Calculated properties

Formula  Symmetry  Method  Result
AlGe  Pbca, #61  r2SCAN  bulk modulus B_0 67 GPa
CoRh2  Cm, #8  r2SCAN  rigidity modulus 111 GPa; Young modulus 289 GPa
Pt7Ga(211)  Fm-3m, #225  r2SCAN  surface energy σ 1.77 J/m^2
Mg2ZnN2  I4/mmm, #139  PBEsol  bulk modulus B_0 88 GPa